Simulation summary

B2GP-PLYP-D3(BJ)//ωB97X-D3(BJ) predicts that the gas-phase dissociative ionization e⁻ + YCp2Br → YCpBr⁺ + Cp + 2 e⁻ (remark: not checked against measurements) has a thermochemical onset at 0 K of 10.30 eV. DFT (LDA) gives the polar Pca2₁ phase of HfO₂ with 12.5 cat.% La and compensating vacancies on 3.12% of O sites, the La filling adjacent cation planes perpendicular to b in turn (relaxed lattice, Hf₂₈La₄O₆₂ simulation cell) (remark: not checked against measurements) a K_VRH of 214 GPa and a G_H of 88 GPa. rev-vdW-DF2 gives atomic I on Al₃Ta(110), Al termination, precovered by 6.5 I per nm² (slab cell with a surface area of 1.4 nm²) (remark: this method missed its lab check on clean surfaces; the layer rearranges into a higher form than its reference, and a lower one may exist; an adsorbed state may be short-lived; the layer has a lower arrangement that the search missed) an adsorption energy, with more negative values meaning stronger binding of -1.55 eV and a ΔE_ads relative to the clean surface (positive = weaker adsorption) of 1.34 eV. RPBE//rev-vdW-DF2 gives the reaction AlH(CH3)2* → AlH(CH3)* + CH3* on Al/Sc-terminated Al3Sc(111) precovered with 2.5 Me-amd per nm² (2.03 nm² cell, Me-amd: N,N'-dimethylacetamidinate) (remark: the barrier may be too high, as the path starts above the reactants' lowest state; the surface itself rearranges; the layer rearranges into a higher form than its reference, and a lower one may exist; the reactant is unbound in this method, so this means little; the top lies below the separated reactants or products) an intrinsic activation energy of the surface step, from the adsorbed reactant of -0.74 eV. r2SCAN with HSE06 band edges gives a substitutional Ce impurity at the Si site in zircon-type ZrSiO₄ (remark: less sure for a partly filled d or f shell; the host's gap may be too narrow; not checked against measurements) a (0/−) level relative to the valence band maximum of 4.76 eV and a (0/−) level's depth below the conduction band minimum of 1.69 eV. HSE06 on r2SCAN geometries predicts that an H atom (neighbours Zn at 1.73 Å (which has 3 O), In at 2.06 Å (5 O); nearest O at 2.51 and 2.67 Å) at an O vacancy holding one H (charge 0; as H on metal; the missing O was bonded to 2 In and 2 Zn; nearest metals Zn at 1.9 Å, In at 2.0 Å, In at 2.0 Å, Zn at 2.3 Å and Zn at 3.1 Å) in amorphous 5:1:6 indium-gallium-zinc oxide (remark: not checked against measurements; a learned potential made the glass; it may ionize in a larger cell; this form is never the stable one in HSE06) has a one-third of the trace of the ¹H hyperfine tensor of 88 MHz, a smallest-magnitude eigenvalue of the ¹H hyperfine matrix of 84.0 MHz, a middle eigenvalue of the ¹H hyperfine matrix (ordered by magnitude) of 84.0 MHz and an A_max(¹H) (hyperfine principal value of largest magnitude) of 95.0 MHz. DFT (LDA) gives a bilayer of GaSe-type In2SeTe (Te-In-In-Se from the bottom) on GaSe-type In2SeTe (Se-In-In-Te from the bottom) sliding from AbbA BaaB to AbbA CbbC stacking (sites lettered from the bottom, anions in capitals) (remark: not checked against measurements; the LDA lacks long-range dispersion) an interlayer binding energy (in AbbA BaaB stacking) of 11.13 meV/Å². r2SCAN+rVV10 predicts that a sodium adatom on rhodium (110) (remark: this method missed its lab check on metal adatoms; the slab's magnetism may be an artefact) has an E_ad, free-atom reference (negative for exothermic adsorption) of -2.506 eV. PBE0-D3(BJ)/SMD//B3LYP-D4 predicts that the aqueous cleavage of the Ge-O bond of Ge(OH)3-OSiH3 (a cluster model of SiGe's oxide) by oxalic acid (3 additional explicit H₂O, etchant at 1 mol L⁻¹, associative reaction path) (remark: this method missed its lab check) has a ΔG of the reactant complex vs. separated reactants (25 °C) of 21.7 kJ mol⁻¹, a ΔG of TS1 for Ge-O bond formation at 25 °C with respect to the separate reactants of 41.5 kJ mol⁻¹, a Gibbs free energy of the first intermediate (adduct) relative to the separated reactants at 25 °C of 37.4 kJ mol⁻¹, a ΔG(separated reactants → TS2) at 25 °C (H transfer) of 40.5 kJ mol⁻¹, a relative Gibbs energy of the adduct INT2 (25 °C, separated reactants as zero) of 17.8 kJ mol⁻¹ and a ΔG of TS3 vs. separated reactants (Ge-O bond forming, 3 H transfers, 25 °C) of 52.2 kJ mol⁻¹. DFT-PBEsol predicts that the band of the O-H stretch of OH bonded to three Y (2 modes per cell) at the reacting site before the step O-H* + MoO2Cl2 → O-MoO2Cl* + HCl on Y₂O₃(111) (bixbyite, hydroxylated, 3.1 bridging OH/nm²) (1.9 nm² per periodic cell) (remark: not checked against measurements) has an infrared intensity I_⊥ (per cell, field perpendicular to the surface plane) of 22 km/mol. PBEsol on HSE06 geometries gives a C–Zr defect pair (C_Al–Zr_Al) in corundum (Al₂O₃) (charge +1, spin 1/2, about C3 symmetry, nucleus: O with 1 C at 1.39 Å and 3 Al at 1.96 to 2.21 Å, 1.39 Å from the atom with the most spin, mean of 3 alike) (remark: this charge is never the stable one) an isotropic part of the ¹⁷O hyperfine tensor of -31.8 MHz, a ¹⁷O anisotropic hfi parameter (A∥ − a)/2 of -12.3 MHz, a ¹⁷O NQCC of -8.70 MHz and a net unpaired spin inside the atomic Voronoi polyhedron of 0.070 electrons. hybrid DFT (HSE06) gives a substitutional Ni impurity at the Zn site in ZnTe (lowest-energy configuration for each charge state) (remark: not checked against measurements) a ΔE^f (q = 0, hydrostatic, ΔV/V_0 = -1.5%) of -16 meV, a ΔE^f (q = 0, hydrostatic, ΔV/V_0 = +1.5%) of 16 meV, a ΔE_f at -2% biaxial strain in the (001) plane, lowest-energy defect orientation, q = 0 of -36 meV, a ΔE_f at +2% biaxial strain in the (001) plane, lowest-energy defect orientation, q = 0 of -6 meV, a strain-induced shift in formation energy for the lowest-energy defect orientation, uniaxial stress along [110], -1% strain, q = 0 of -14 meV and a strain-induced shift in formation energy for the lowest-energy defect orientation, uniaxial stress along [110], +1% strain, q = 0 of -14 meV. r2SCAN+rVV10 gives the reaction Zn-O + NH3 → Zn-NH2 + H-O of one molecule with one Zn-O bond in amorphous Zn2SiO4 (at one 2.07 Å bond picked as typical, with the attacked Zn bonded to 4 O, and the leaving O to 1 Si and 3 Zn at angles of 98°, 113° and 121° to the bond, in the product) (remark: a learned potential made the glass; other bonds change too) an attacked-Zn Bader charge of 1.31 e, a Bader charge on the leaving O atom of -1.48 e, a Bader charge on the N atom of the molecule of -1.35 e and an atoms-in-molecules (AIM) net charge of the transferred hydrogen of 0.66 e. HSE06-D3(BJ)//r2SCAN+rVV10 predicts that the reaction Zr(Me2amd)* + F* + H(Me2amd)(g) → Zr(Me2amd)2* + HF(g) (Me2amd = N,N'-dimethylacetamidinate) at a top Zr atom (originally bonded to 6 F; already out on the surface, 6.4 Å from its lattice site) on fluorinated monoclinic ZrO2(-111), with 18.0 F per nm² (in a rebuilt form of the surface, 1.33 nm² cell) (remark: not checked against measurements; includes a rearrangement of the surface; the last uptake includes an O atom's return to its site; the surface has many rebuilt forms, and lower ones may exist; the surface is metastable, as it has a lower form) has a ligand-uptake reaction energy of -0.56 eV. ωB97M-V//ωB97X-D3(BJ) predicts that the product complex of the gas-phase protolysis Ru(MeCp)2 + HCl → Ru(MeCp)Cl + MeCpH (singlet; MeCpH: 1-methylcyclopentadiene) (remark: not checked against measurements) has a H − H(separated reactants) at 298 K of 46.6 kJ mol⁻¹. r2SCAN+rVV10 predicts that the reaction Ga(CH3)3(g) → Ga(CH3)2* + CH3* (dissociative adsorption; Ga(CH3)2 goes to the N atom and CH3 to the Al atom) at two top atoms that face each other across a trough (bare Al and bare N) on bare AlN(101̄0) surface (in-plane supercell area 1.23 nm²) (remark: the saddle covers only a later part of the step; the saddle may be that of another motion) has a ΔE_ZPE for the forward barrier, measured from the beginning of the path of -0.02 eV and a zero-point energy correction to the transition-state energy relative to the separated reactants of -0.02 eV. hybrid DFT (HSE06) gives F_O in amorphous Ga-Zn oxide (Ga:Zn = 5:1) (site: O, original bond lengths: O–Ga 1.90 and 1.92 Å, O–Zn 2.01 and 2.12 Å) (remark: a learned potential made the glass; not checked against measurements; one site in one model; includes a lasting rearrangement of the glass) an energy of reaction of ½F₂ with the oxygen vacancy of charge 0 to give a filled site of charge +1 (Fermi level at the bottom of the conduction band, negative if energetically favourable) of -4.28 eV. r2SCAN+rVV10 gives HfCp(NMe2)3 adsorbed on bare In0.5Ga0.5As(110) (coverage 0.51 per nm², intact) (remark: the alloy is an ordered stand-in) a q_ads (Bader, net) of 0.09 e and a vacuum-level change caused by the adsorbate of -0.84 eV. r2SCAN+rVV10 on rescaled r2SCAN geometries predicts that Ar at a vacancy trap on the Ti sublattice of TiAl₃ (No. 139) (Ar coordination: 12 Al, includes vacancy creation, reference states: gaseous Ar, pure element for removed Ti) (remark: not checked against measurements) has a solution energy E_sol excluding zero-point energy of 7.62 eV and a heat of solution with the ZPE correction calculated in r2SCAN of 7.66 eV. ωB97X-D3(BJ) predicts that gaseous Y(N(CH3)2)Cl2 has a magnitude of the dipole moment of 3.07 D. PBEsol on rescaled r2SCAN geometries predicts that an unsupported 1.68-nm-thick nanosheet with (100) faces, made of PdSi (No. 62) (24 atomic planes, both surfaces ending in Si 0.97 Å above the adjacent Pd plane as cut) (remark: this method missed its lab check on elements' work functions) has a work function Φ of 4.99 eV. r2SCAN + T-matrix and Boltzmann transport predicts that La on Si's site in 4H-SiC (P63mc) (4H polytype, quasi-cubic (k) Si site, neutral, 1 unpaired electron, 1e20 defects/cm³) (remark: this method missed its lab check; leaves out scattering by the defect's spin or reorientation) has a mode-averaged phonon scattering rate at 2 THz due solely to defect-induced mass disorder of 1.5 ns⁻¹, a mode-averaged phonon scattering rate at 3 THz due solely to defect-induced mass disorder of 13 ns⁻¹, a mode-averaged phonon scattering rate at 4 THz due solely to defect-induced mass disorder of 120 ns⁻¹, a mode-averaged phonon scattering rate at 6 THz due solely to defect-induced mass disorder of 240 ns⁻¹, a mode-averaged phonon scattering rate at 8 THz due solely to defect-induced mass disorder of 70 ns⁻¹ and a mode-averaged phonon scattering rate at 12 THz due solely to defect-induced mass disorder of 65 ns⁻¹. r2SCAN on HSE06 geometries gives a C–H defect pair (C_N–Hᵢ) in h-BN (No. 194) (at the measured lattice, charge -1, spin 1/2, about C3v symmetry, nucleus: C with 1 H at 1.29 Å and 3 B at 1.51 Å, part of the defect, 1.29 Å from the atom with the most spin) (remark: this charge is never the stable one) a net unpaired spin inside the atomic Voronoi polyhedron of 0.074 electrons. G0W0@ωB97X-D3(BJ)//ωB97X-D3(BJ) gives gaseous RuMe(CO)2 (name: dicarbonyl(methyl)ruthenium) (remark: not checked against measurements) a binding energy of occupied level 13, counted from the highest, with levels of like energy grouped of 34.6 eV. DFT (r2SCAN) gives a single layer of SnS-type GeSe (at -4% biaxial strain, in a form that is relaxed from a start with the two planes slid opposite ways, and the metals close together between the chalcogens, on the polar form's lattice) (remark: not checked against measurements; the gap closes away from the polar form, so it's sensitive to the k-mesh) a total energy with respect to the polar structure of -74.69 meV per 4-atom cell. transition-state theory with Eckart tunneling on PBE0-D3(BJ)//ωB97X-D3(BJ) gives the gas-phase protolysis MoCp2Cl2 + HCl → MoCpCl3 + CpH (remark: the same calculation in ωB97M-V missed its lab check on rates; part of the path wasn't followed, so the barrier may be higher; needs a change of spin, so may be far slower; another path, which needs no crossing of spins, may set the rate) a base-10 logarithm of the bimolecular rate constant in cm³ molecule⁻¹ s⁻¹ for the triplet path at 100 °C in the high-pressure limit of -27.8, a base-10 logarithm of the bimolecular rate constant in cm³ molecule⁻¹ s⁻¹ for the triplet path at 200 °C in the high-pressure limit of -24.7, a base-10 logarithm of the bimolecular rate constant in cm³ molecule⁻¹ s⁻¹ for the triplet path at 300 °C in the high-pressure limit of -22.6 and a base-10 logarithm of the bimolecular rate constant in cm³ molecule⁻¹ s⁻¹ for the triplet path at 400 °C in the high-pressure limit of -21.1. hybrid DFT (HSE06) gives a Rh interstitial in β-Si₃N₄ (charge +2, spin 1/2, about Ci symmetry, nucleus: N with 3 Si at 1.78 to 1.80 Å and 1 Rh at 2.29 Å, 2.29 Å from the atom with the most spin, mean of 2 alike, the lower in isotropic coupling's size of 2 such) a ¹⁴N isotropic hyperfine coupling constant of 3.07 MHz, a dipolar hyperfine coupling T of ¹⁴N (A∥ = A_iso + 2T) of 0.52 MHz, a net unpaired spin inside the atomic Voronoi polyhedron of 0.004 electrons, a net s-electron spin within the atom's projector augmented-wave sphere of 0.001 electrons and a spin-up minus spin-down p occupation in the atom's PAW sphere of 0.002 electrons. G0W0@ωB97X-D3(BJ)//ωB97X-D3(BJ) gives gaseous Se2 (name: diselenium) (remark: not checked against measurements) a binding energy of occupied level 1, counted from the highest, with levels of like energy grouped of 9.0 eV, a binding energy of occupied level 2, counted from the highest, with levels of like energy grouped of 10.4 eV, a binding energy of occupied level 3, counted from the highest, with levels of like energy grouped of 11.9 eV, a binding energy of occupied level 4, counted from the highest, with levels of like energy grouped of 12.0 eV, a binding energy of occupied level 5, counted from the highest, with levels of like energy grouped of 12.7 eV and a binding energy of occupied level 6, counted from the highest, with levels of like energy grouped of 18.4 eV. DFT (r2SCAN) predicts that the 12 non-hydroxyl O atoms (those within 4 Å of the defect) at interstitial H (charge +1; as a hydroxyl; nearest metals Ga at 2.4 Å, Ga at 2.6 Å, Zn at 2.6 Å, Ga at 2.6 Å and Zn at 3.2 Å) in amorphous ternary oxide containing gallium and zinc in a mole ratio of 2 to 1 (remark: not checked against measurements; a learned potential made the glass; without the cell's charged background, about 0.2 eV higher per unit of positive charge) has a mean O 1s binding energy shift in the initial-state approximation, relative to the same atoms without the defect of 0.18 eV. RPBE//r2SCAN+rVV10 predicts that bare SrO-terminated tetragonal SrTiO₃(001) after adsorption of 5.0 HF per nm² (1.21 nm² slab cell) (remark: a rebuilt layer, which a real surface needn't reach) has a vacuum potential energy step change from the unmodified surface, relative to the deep-slab potential of 2.51 eV. r2SCAN+rVV10 predicts that the band of the symmetric C-H stretch of CH3 bonded to C (one mode per cell) at the reacting site after the step Pt(MeCp)Me3 → Pt(MeCp)Me2* + Me* on bare (110)-oriented Mo (1.1 nm² per periodic cell) (remark: such values missed their lab check in r2SCAN+rVV10; other bonds also changed, which the equation doesn't show; the product may have lower forms) has a wave number (harmonic) of 2967 cm-1, a Morse-estimated fundamental ν_01 of 2833 cm-1 and a ν̃_harm with H replaced by ²H of 2136 cm-1. rev-vdW-DF2//r2SCAN+rVV10 predicts that the ligand transfer F* + SiCl2(CH3)2 → Cl* + SiFCl(CH3)2, which hands Cl to a top In atom (originally bonded to 3 O and 3 F) on fluorinated bixbyite In2O3(111), with 3.4 F per nm² (1.78 nm² cell) (remark: r2SCAN+rVV10 missed its lab check on barriers; the reagent may bind far more strongly at the surface's O) has a ΔE‡ relative to the adsorbed state of 0.84 eV.